DFT results

## (111) surface of iridium with 25% of its fcc hollows occupied by oxygen in a 2×2 superstructure, C atom (bonded to 2 H, C and Ga; one of 3 alike) of intact adsorbed GaEt3, surface coverage 0.98 nm⁻²
r2SCAN on r2SCAN+rVV10 geometries results
remark: at best metastable, as a reacted form is lower
Bader charge of C (ground state): -0.35 e
Bader charge of C (with the core hole, counting its charge): -1.16 e
adsorbate's gain of Bader electrons with the core hole (which overstates the charge transfer): 0.42

## SiCl3N(CH3)2 adsorbed on the Si-terminated CoSi2(111) surface
detailed balance with unit sticking on rev-vdW-DF2 results
remark: this method missed its lab check on binding energies
log10 of the desorption rate constant in s⁻¹ (200 °C): 11.5
log10 of the desorption rate constant in s⁻¹ (300 °C): 12.5
log10 of the desorption rate constant in s⁻¹ (400 °C): 13.2

## a free-standing (111) film of 2 cation layers cut from non-polar orthorhombic (Pbcn) HfO2, indexed on a 4.9 × 5.7 × 5.2 Å cell, bare
r2SCAN+rVV10 results
remark: not checked against measurements; the k-mesh can miss a band edge
electron affinity (from the bulk band edge, mean of both faces): 2.08 eV

## ClF3 adsorbed on α-cristobalite SiO2(101) with 4.9 single silanols per nm², coverage 0.61 per nm², intact
RPBE-D3//r2SCAN+rVV10 results
remark: the same calculation in r2SCAN+rVV10 missed its lab check; at best metastable, as a reacted form is lower in r2SCAN+rVV10
adsorption energy (negative if bound): -0.47 eV

## amorphous 3:2:1 indium-gallium-zinc oxide, O atom (bonded to 2 In and 1 Ga; 2.47 Å from the defect) at an O vacancy (charge +2; the missing O was bonded to 3 In and 1 Ga; nearest metals In at 2.1 Å, In at 2.5 Å, In at 2.5 Å, Ga at 2.8 Å and Ga at 3.7 Å)
r2SCAN meta-GGA results
remark: not checked against measurements; a learned potential made the glass; without the cell's charged background, about 0.2 eV higher per unit of positive charge; with the core hole its sign may differ
initial-state O 1s binding-energy shift (relative to its element's mean in the defect-free film): 0.41 eV
initial-state O 1s binding-energy shift (relative to the same atom without the defect): 0.28 eV

## cubic Mo (space group No. 229), jump of one solute Sn atom into a neighboring Mo vacancy, jump vector (0.5, 0.5, 0.5) in fractional coordinates, jump length 2.73 Å
PBEsol + a wind-force scattering model results
remark: the same calculation in r2SCAN missed its lab check; its sign is often wrong in transition metals
electron-wind coefficient K, the wind's effective charge times the resistivity (negative if pushed along the electron flow) (current along the jump): 57 μΩ cm

## reaction AlCpCl2* → AlCl2* + (Cp)* on Al-terminated RuAl(100)
optB88-vdW//rev-vdW-DF2 results
remark: this method puts whole depositions too far uphill
reaction energy (each species adsorbed separately): 0.46 eV

## bond scission of adsorbed RuO3 that gives RuO2* and O* on ruthenium (10-11)
harmonic transition-state theory on r2SCAN+rVV10//rev-vdW-DF2 results
remark: the same calculation in rev-vdW-DF2 missed its lab check on barriers
log10 of the forward rate constant in s⁻¹ (200 °C): 11.0
log10 of the forward rate constant in s⁻¹ (300 °C): 11.4
log10 of the forward rate constant in s⁻¹ (400 °C): 11.6
log10 of the backward rate constant in s⁻¹ (300 °C, per site at unit coverages): -0.3
log10 of the reaction probability per collision from the gas (300 °C): 0.0

## gas-phase dissociative electron attachment e⁻ + ZnCl(NEtMe) → Zn(NEtMe) + Cl⁻
B2GP-PLYP-D3(BJ)//ωB97X-D3(BJ) results
remark: not checked against measurements
thermochemical threshold energy at 0 K: 1.06 eV

## gas-phase reaction CoH(PF3)4 → CoH(PF3)3 + PF3
RPBE//PBE0-D3(BJ) results
remark: the same calculation in ωB97M-V missed its lab check
reaction enthalpy at 298 K: 135.5 kJ/mol

## TiN (100), bare, reaction Mo(PhEt)2 → Mo(PhEt)* + PhEt* (Mo(PhEt)2 = bis(ethylbenzene)molybdenum), surface cell area 1.16 nm²
r2SCAN+rVV10 results
remark: this method missed its lab check on barriers; from a constrained structure, not a true saddle
activation barrier (from the adsorbed state): 1.24 eV

## isolated slab with 2 metal-atom layers built from bulk P21/c ZrO2 in the (-111) orientation, equilibrium in-plane lattice, per-area values based on the as-cut area, adsorbate-free
one-shot HSE06 on r2SCAN+rVV10 orbitals and geometries results
remark: not checked against measurements; the k-mesh can miss a band edge
ionisation energy (mean of both faces): 7.97 eV
electron affinity (mean of both faces): 2.27 eV
calculated band gap (counting any surface states): 5.69 eV